Simulation summary

| Crystal | System | Method | Remark | Desorption energy of the volatile etch product [eV] |
|---|---|---|---|---|
| fluorinated hexagonal wurtzite (P6_3mc) ZnO(10-10) with 11.9 F/nm² | reaction ZnH* + F* → Zn vacancy + ZnHF(g) at a top Zn atom (originally bonded to 4 F and 1 O), 1.34 nm² surface cell | HSE06-D3(BJ)//r2SCAN+rVV10 | not checked against measurements; a state may be metastable; the surface is metastable, as it has a lower form | 1.83 |
| fluorinated monoclinic HfO2(-111), with 18.3 F per nm² | reaction Hf(acac)* + 3 F* → Hf vacancy + HfF3(acac)(g) at a top Hf atom (originally bonded to already come out onto the surface, 6.3 Å from its site, and has 6 F), in a rebuilt form of the surface, 1.31 nm² cell | RPBE//r2SCAN+rVV10 | not checked against measurements; the surface has many rebuilt forms, and lower ones may exist; the surface is metastable, as it has a lower form | 0.64 |
| HfF4(100) facet | reaction Hf(CF3COO)2* + 2 F* → Hf vacancy + HfF2(CF3COO)2(g) at a top Hf atom (originally bonded to 6 F), 1.52 nm² surface cell | rev-vdW-DF2//r2SCAN+rVV10 | not checked against measurements | 3.52 |
| alpha-AlF3 (01-12), 5-fold coordinated site | reaction Al(TMEDA)* + 3 F* → Al vacancy + AlF3(TMEDA)(g) (TMEDA = tetramethylethylenediamine) at a top Al atom (originally bonded to 5 F), 1.92 nm² surface cell | ωB97M-V//r2SCAN+rVV10 | not checked against measurements | 6.09 |
| β-ZrF4(100) carrying one extra ZrF4 formula unit | reaction Zr(PMe3)2* + 4 F* → ZrF4(PMe3)2(g) at the added Zr atom (originally bonded to 6 F), 1.54 nm² surface cell | r2SCAN+rVV10 | not checked against measurements; a state may be metastable | 3.04 |
| InF3(01-12) facet | reaction In(Me2amd)3* → In vacancy + In(Me2amd)3(g) (Me2amd = N,N'-dimethylacetamidinate) at a top In atom (originally bonded to 6 F), 1.17 nm² surface cell | ωB97M-V//r2SCAN+rVV10 | not checked against measurements; a state may be metastable; crowded by its periodic images | 3.91 |
| amorphous Al2O3 with 7.2 F/nm² | reaction Al(OCH3)* + 2 F* → Al vacancy + AlF2(OCH3)(g) at a top Al atom (originally bonded to 2 O and 2 F), 1.11 nm² surface cell | HSE06-D3(BJ)//r2SCAN+rVV10 | not checked against measurements; one patch of a glass that a learned potential made; the surface is metastable, as it has a lower form | 3.65 |
| NiCl2(10-14) facet | reaction Ni(HCOO)2* → Ni vacancy + Ni(HCOO)2(g) at a top Ni atom (originally bonded to 5 Cl), 1.44 nm² surface cell | RPBE//r2SCAN+rVV10 | not checked against measurements; another spin state is close in energy | 0.74 |
| LaF3(0001) facet | reaction La(CH3)3* → La vacancy + La(CH3)3(g) at a top La atom (originally bonded to 9 F), 1.33 nm² surface cell | ωB97M-V//r2SCAN+rVV10 | not checked against measurements | 5.59 |
| clean NiO(100) surface | reaction Ni(OCH3)2* + 2 H* (on O) → Ni vacancy holding 2 H + Ni(OCH3)2(g) at a top Ni atom (originally bonded to 5 O), 1.38 nm² surface cell | rev-vdW-DF2//r2SCAN+rVV10 | not checked against measurements; another spin state is close in energy | 2.22 |
| amorphous ZrF4 | reaction ZrCl2* + 2 F* → Zr vacancy + ZrF2Cl2(g) at a top Zr atom (originally bonded to 6 F), 1.39 nm² cell | ωB97M-V//r2SCAN+rVV10 | not checked against measurements; a state may be metastable; one site of one small amorphous model | 2.50 |
| FeCl2(10-14) | reaction Fe(acac)2* → Fe vacancy + Fe(acac)2(g) at a top Fe atom (originally bonded to 5 Cl), 1.50 nm² cell | rev-vdW-DF2//r2SCAN+rVV10 | not checked against measurements; includes a rearrangement of the surface; its electronic state is in doubt; the vacancy's form may be peculiar to r2SCAN+rVV10 | 0.76 |